DFT results

| Formula | Symmetry | Case | Method | Remark | Result |
|---|---|---|---|---|---|
| ordered Cd0.2Hg0.8Se0.4S0.2Te0.4 | Cm | - | optB88-vdW | doubtful: it includes the strain energy of another functional's geometry | ΔE_f -0.17 eV/atom |
| CuPdAg4 | C2/m | - | LDA | - | electronic density of states near the Fermi level (within about 0.2 eV) 0.312 states/eV per atom |
| ordered Sr0.5Ca0.5PdGa | P-3m1 | - | r²SCAN | - | electronic density of states near the Fermi level (within about 0.2 eV) 0.584 states/eV per atom |
| TlTeS | P1 | - | HSE06 | - | calculated energy gap 1.66 eV |
| Cs2VI3F | Immm | +3% uniaxial strain along [010] | HSE06 | - | net spin moment 0.43 μB per atom |
| BaCaZnCd | F-43m | - | optB88-vdW | - | ΔE_f -0.31 eV/atom |
| Ta2GaC | R-3m | - | LAK | - | electronic density of states near the Fermi level (within about 0.2 eV) 0.500 states/eV per atom; mean carrier speed at the Fermi energy 4.973 10⁵ m/s; total-energy difference E − E_R3m 120.8 meV/atom |
| Li2CaSi | F-43m | - | PBEsol | - | ν_H 0.297; v_L (polycrystal) 5.840 km s⁻¹; polycrystalline shear wave velocity 3.140 km s⁻¹; Debye temperature derived from elastic moduli 389.1 K |
| YRuAl2 | Cmcm | on the lattice of YCoAl2 | HSE06 | - | calculated energy gap 0.00 eV |
| NaAg2InCl6 | R3 | - | PBEsol | - | volume per atom 23.7 Å³ per atom |
| Cs3RbAu2AsP | Pm | - | LDA | - | volume per atom 31.7 Å³ per atom |
| ordered Sc0.5In0.5N | I4_1/amd | at 7.5 GPa | r²SCAN | - | calculated energy gap 2.10 eV |
| Ca3YPt4Cd2 | C2 | - | PET-OMAD-S (machine-learned potential) | - | volume per atom 21.5 Å³ per atom |
| MgSn2S3 | I4/mmm | - | PBEsol | without LO-TO splitting | ω_max(Γ) 320 1/cm |
| SrMn2NAs | Cmcm | on the lattice of CaMn2NAs | PBEsol+DMFT | - | largest lasting magnetic moment of any d shell in the paramagnetic regime 2.210 μB; largest equal-time local magnetic moment of any d shell 2.857 μB |
| ordered Pb2CdS1.5Se1.5 | C2/m | - | PBEsol | - | Debye temperature derived from elastic moduli 209.8 K |
| orthorhombic lanthanum gallium oxide | Pnma | +1.2% shear strain between [100] and [010] | r²SCAN | - | E_strained − E_unstrained 0.521 meV/atom; shear stress τ 1.171 GPa |
| Y4NO3 | Pm-3m | - | SevenNet-0 (machine-learned potential) | without LO-TO splitting | ω_max(Γ) 311 1/cm |
| CaHfGa | P4/nmm | - | HSE12s+SOC | - | calculated energy gap 0.00 eV |
| NaCaAt3 | P6_3/mmc | at 3 GPa | r²SCAN | - | calculated energy gap 2.07 eV |
| ScZnCoGa | F-43m | - | vdW-DF3-opt1 | - | electronic density of states near the Fermi level (within about 0.2 eV) 0.705 states/eV per atom; mean carrier speed at the Fermi energy 3.537 10⁵ m/s |
| CaY2SnO6 | R3 | - | r2SCAN+D3(BJ) | - | ΔE_f -3.19 eV/atom |
| In2GaBi3 | I-4m2 | on the lattice of In2GaSb3 | LDA | - | electronic density of states near the Fermi level (within about 0.2 eV) 0.066 states/eV per atom |
| MgZnSe2 | P3m1 | at 4.5 GPa | r²SCAN | - | lattice parameter a 4.004 Å; cell parameter along the c axis 6.580 Å; mass per unit volume 4.500 g/cm3; nearest-neighbor distance averaged over all atoms 2.432 Å; minimum distance from Se to its nearest neighbors 2.407 Å; distance from Se to its farthest first-shell neighbor 2.517 Å |